Computed values

Crystal; System; Functional; Remark; Result
amorphous SiO2 with an OH coverage of 4.1 nm⁻²; etch step (*O)2SiF2 + HCl(g) → (*O)SiClF2 + *OH (HCl breaking the Si-O back bond), initial bond lengths at one Si site: Si–F 1.58 and 1.58 Å, Si–O 1.59 and 1.61 Å, cell area 1.45 nm²; rev-vdW-DF2//r2SCAN+rVV10; "not checked against measurements; one patch of a glass that a learned potential made; one site of one small amorphous model; the reference surface relaxed to a lower form; the surface is metastable, as it has a lower form"; "adsorption energy before reaction (negative if bound) -0.32 eV; reaction energy (from the separated reactants to the product) 0.28 eV; reaction energy (from the separated reactants to the product, at the best site found) -0.04 eV"
fluorinated hexagonal wurtzite (P6_3mc) ZnO(10-10) with 11.9 F/nm²; ligand transfer F* + SiCl4 → Cl* + SiFCl3, which hands Cl to a top Zn atom (originally bonded to 4 F and 1 O), 1.34 nm² supercell; RPBE//r2SCAN+rVV10; "not checked against measurements; the surface is metastable, as it has a lower form"; "adsorption energy before reaction (negative if bound) 0.41 eV; reaction energy (from the separated reactants to the separated products) -0.88 eV; reaction energy (from the separated reactants to the adsorbed products, before desorption) -0.49 eV; desorption energy of the gaseous product -0.39 eV"
otherwise H-terminated Si(001)-(2×1); "reaction SiH2Cl2(g) → SiH2Cl* + Cl* (dissociative adsorption; SiH2Cl goes to the Sn atom and Cl to the Si atom) at the two atoms of one dimer (bare Si and bare Sn), 2.36 nm² supercell"; HSE06-D3(BJ)//r2SCAN+rVV10 with a ωB97M-V cluster correction; not checked against measurements; "adsorption energy before reaction (negative if bound) -0.55 eV; reaction energy (from the separated reactants to the product) -1.95 eV"
clean AlN(10-10) surface; "reaction In(CH3)3(g) → In(CH3)2* + CH3* (dissociative adsorption; In(CH3)2 goes to the N atom and CH3 to the Al atom) at two top atoms that surface each other across a trough (bare Al and bare N), 1.23 nm² supercell"; RPBE//r2SCAN+rVV10; not checked against measurements; "adsorption energy before reaction (negative if bound) -0.79 eV; reaction energy (from the separated reactants to the product) -1.01 eV"
amorphous InGaZnO4 with a surface OH density of 6.9 nm⁻²; reaction O-H* + SiCl4 → O-SiCl3* + HCl (first ligand exchange), cell area 1.16 nm²; rev-vdW-DF2//r2SCAN+rVV10; "not checked against measurements; one patch of a glass that a learned potential made"; "adsorption energy before reaction (negative if bound) -0.91 eV; reaction energy (from the separated reactants to the separated products) -0.82 eV; reaction energy (from the separated reactants to the adsorbed products, before desorption) -1.10 eV; desorption energy of the gaseous product 0.28 eV"
alpha-AlF3 (01-12), 5-fold coordinated site; ligand transfer F* + GeCl4 → Cl* + GeFCl3, which hands Cl to a top Al atom (originally bonded to 5 F), 1.92 nm² supercell; RPBE//r2SCAN+rVV10; not checked against measurements; "adsorption energy before reaction (negative if bound) 0.33 eV; reaction energy (from the separated reactants to the adsorbed products, before desorption) 0.90 eV"
adsorbate-free Ge(001)-(2×1) strained biaxially by −1.5% in the surface plane; reaction SiH4(g) → SiH3* + H* (dissociative adsorption) at the two atoms of one dimer (bare Ge and bare Ge), 2.48 nm² supercell; r2SCAN+rVV10; not checked against measurements; "adsorption energy before reaction (negative if bound) -0.36 eV; reaction energy (from the separated reactants to the product) -1.48 eV"
clean Si(001)-2×1, with its top two layers of Ge; reaction PH3(g) → PH2* + H* (dissociative adsorption) at the two atoms of one dimer (bare Ge and bare Ge), 2.36 nm² cell; HSE06-D3(BJ)//r2SCAN+rVV10; not checked against measurements; "adsorption energy before reaction (negative if bound) -1.18 eV; reaction energy (from the separated reactants to the product) -1.60 eV"
H-terminated Si(100)-(2×1) with one H per dimer atom; reaction Si-H* + HfCl4 → Si-HfCl3* + HCl (ligand exchange on a hydrogen-ended surface), 1.18 nm² supercell; HSE06-D3(BJ)//r2SCAN+rVV10; not checked against measurements; "adsorption energy before reaction (negative if bound) -0.69 eV; reaction energy (from the separated reactants to the separated products) 1.11 eV; reaction energy (from the separated reactants to the adsorbed products, before desorption) 0.72 eV; desorption energy of the gaseous product 0.40 eV"
β-Si3N4(0001) with 6.0 × 10¹⁴ F/cm² and 6.0 × 10¹⁴ NH/cm²; "etch step (*N)2SiF2 + HF(g) → (*N)SiF3 + *NH (HF breaking the Si-N back bond; once the site has reacted with 1 HF; the site also has a dative bond to *NH2), cell area 1.50 nm²"; HSE06-D3(BJ)//r2SCAN+rVV10; "not checked against measurements; a lower adsorbed state, with the proton already passed, may exist"; adsorption energy before reaction (negative if bound) -0.34 eV
clean InAs(110); "reaction Ga(CH3)3(g) → Ga(CH3)2* + CH3* (dissociative adsorption; Ga(CH3)2 goes to the As atom and CH3 to the In atom) at two bonded surface atoms (bare In and bare As), 1.57 nm² cell"; rev-vdW-DF2//r2SCAN+rVV10; not checked against measurements; "adsorption energy before reaction (negative if bound) -0.81 eV; reaction energy (from the separated reactants to the product) -0.90 eV"
Ir(111), with a quarter layer of O in fcc hollows (2×2); reaction Ru(EtCp)2 → C14H17Ru* + H* (dissociative adsorption), 1.02 nm² cell; r2SCAN+rVV10; not checked against measurements; "adsorption energy before reaction (negative if bound) -1.70 eV; reaction energy (from the separated reactants to the product) -0.97 eV; reaction energy (from the separated reactants to the product, at the best site found) -1.11 eV"
H/Ge(001)-(2×1); reaction SiCl2(g) + H* → SiHCl2* (insertion in a surface bond) at a surface Sn atom next to Ge, 2.56 nm² supercell; HSE06-D3(BJ)//r2SCAN+rVV10; not checked against measurements; "adsorption energy before reaction (negative if bound) -0.95 eV; reaction energy (from the separated reactants to the product) -2.34 eV"
bare amorphous HfO2; etch step HBr(g) → Br (on 1 Hf) + H (on 1 O) (HBr splitting its H-Br bond, starting over Hf and O), 1.19 nm² cell; ωB97M-V//r2SCAN+rVV10; "not checked against measurements; one patch of a glass that a learned potential made"; "adsorption energy before reaction (negative if bound) -0.41 eV; reaction energy (from the separated reactants to the product) -2.28 eV"
4H-SiC(0001), with one H on each top Si atom; reaction Si-H* + SiMe3(NMe2) → Si-SiMe3* + HNMe2 (ligand exchange on a hydrogen-ended surface), 0.98 nm² supercell; ωB97M-V//r2SCAN+rVV10; "not checked against measurements; on the hexagonally stacked one of this polytype's two terraces"; "adsorption energy before reaction (negative if bound) -0.52 eV; reaction energy (from the separated reactants to the separated products) 0.78 eV; reaction energy (from the separated reactants to the adsorbed products, before desorption) 0.43 eV; desorption energy of the gaseous product 0.35 eV"
hydroxylated α-Al2O3(0001), with 15.3 bridging OH per nm²; reaction O-H* + MoF6 → O-MoF5* + HF (first ligand exchange), 1.37 nm² cell; rev-vdW-DF2//r2SCAN+rVV10; not checked against measurements; "adsorption energy before reaction (negative if bound) -0.63 eV; reaction energy (from the separated reactants to the separated products) -0.67 eV; reaction energy (from the separated reactants to the adsorbed products, before desorption) -1.32 eV; desorption energy of the gaseous product 0.65 eV"
clean GaN(10-10) surface; "reaction Ga(CH3)3(g) → Ga(CH3)2* + CH3* (dissociative adsorption; Ga(CH3)2 goes to the N atom and CH3 to the Ga atom) at two bonded surface atoms (bare Ga and bare N), 1.32 nm² supercell"; ωB97M-V//r2SCAN+rVV10; not checked against measurements; "adsorption energy before reaction (negative if bound) -1.75 eV; reaction energy (from the separated reactants to the product) -2.65 eV"
InF3(01-12); ligand transfer F* + SiCl2(CH3)2 → Cl* + SiFCl(CH3)2, which hands Cl to a top In atom (originally bonded to 6 F), 1.17 nm² supercell; RPBE//r2SCAN+rVV10; not checked against measurements; "adsorption energy before reaction (negative if bound) 0.37 eV; reaction energy (from the separated reactants to the separated products) -0.62 eV; reaction energy (from the separated reactants to the adsorbed products, before desorption) -0.28 eV; desorption energy of the gaseous product -0.34 eV"
bare Si(001)-2×1 surface; "reaction Si2H6(g) → Si2H5* + H* (dissociative adsorption; Si2H5 goes to the Sb atom and H to the Si atom) at the two atoms of one dimer (bare Si and bare Sb), 2.36 nm² supercell"; rev-vdW-DF2//r2SCAN+rVV10; not checked against measurements; "adsorption energy before reaction (negative if bound) -0.60 eV; reaction energy (from the separated reactants to the product, at the best site found) -0.91 eV"
hydroxylated bixbyite In2O3(111) (3.4 bridging OH nm⁻²); reaction O-H* + In(acac)3 → O-In(acac)2* + Hacac (first ligand exchange), 1.78 nm² supercell; ωB97M-V//r2SCAN+rVV10; not checked against measurements; "adsorption energy before reaction (negative if bound) -2.14 eV; reaction energy (from the separated reactants to the separated products) -0.42 eV; reaction energy (from the separated reactants to the separated products, at the best site found) -1.12 eV; reaction energy (from the separated reactants to the adsorbed products, before desorption) -1.72 eV; desorption energy of the gaseous product 1.31 eV"
hydroxylated anatase TiO2(001), with 4.7 terminal OH per nm²; "reaction O-Ti(OiPr)3* + O3 → O-Ti(OiPr)2(OCMe2-OOOH)* (oxidant's insertion; following O-H* + Ti(OiPr)4 → O-Ti(OiPr)3* + iPrOH; the grafted Ti is bonded to one O and one OH of the surface), 1.28 nm² cell"; rev-vdW-DF2//r2SCAN+rVV10; not checked against measurements; "adsorption energy before reaction (negative if bound) -0.32 eV; reaction energy (from the separated reactants to the product) -2.31 eV"
H-covered diamond(111); reaction CH3(g) + H* → CH4(g) (abstraction by a radical) at a surface C atom, 0.88 nm² supercell; r2SCAN+rVV10; not checked against measurements; "adsorption energy before reaction (negative if bound) -0.12 eV; reaction energy (from the separated reactants to the separated products) -0.28 eV; reaction energy (from the separated reactants to the adsorbed products, before desorption) -0.43 eV; desorption energy of the gaseous product 0.15 eV"
YF3(010); ligand transfer F* + SiCl2(CH3)2 → Cl* + SiFCl(CH3)2, which hands Cl to a top Y atom (originally bonded to 8 F), 1.66 nm² supercell; RPBE//r2SCAN+rVV10; not checked against measurements; "adsorption energy before reaction (negative if bound) 0.38 eV; reaction energy (from the separated reactants to the separated products) -0.10 eV; reaction energy (from the separated reactants to the adsorbed products, before desorption) 0.28 eV; desorption energy of the gaseous product -0.38 eV"
Si(001)-2x1:H containing one P atom in the subsurface position right below the reaction site; "reaction GeH4(g) + H* → GeH3* + H2(g) (exchange with a surface group; the molecule's Ge atom gives one of its own H atoms to the leaving group, and takes the surface's) at a surface Si atom, 2.36 nm² supercell"; HSE06-D3(BJ)//r2SCAN+rVV10; "not checked against measurements; its electronic state is in doubt"; "adsorption energy before reaction (negative if bound) -0.30 eV; reaction energy (from the separated reactants to the separated products, at the best site found) -0.40 eV"
H-covered Si0.75Ge0.25(001)-2×1, strained to the lattice of Si (−1.0%); "reaction GeH4(g) + H* → GeH3* + H2(g) (exchange with a surface group; the molecule's Ge atom gives one of its own H atoms to the leaving group, and takes the surface's) at a surface Si atom, 2.36 nm² cell"; RPBE//r2SCAN+rVV10; "not checked against measurements; one random arrangement of the alloy"; adsorption energy before reaction (negative if bound) 0.19 eV
GaF3(01-12) at its fivefold site; ligand transfer F* + SiCl4 → Cl* + SiFCl3, which hands Cl to a top Ga atom (originally bonded to 5 F), 2.01 nm² cell; rev-vdW-DF2//r2SCAN+rVV10; not checked against measurements; "adsorption energy before reaction (negative if bound) -0.54 eV; reaction energy (from the separated reactants to the separated products) -0.55 eV; reaction energy (from the separated reactants to the adsorbed products, before desorption) -0.79 eV; desorption energy of the gaseous product 0.24 eV"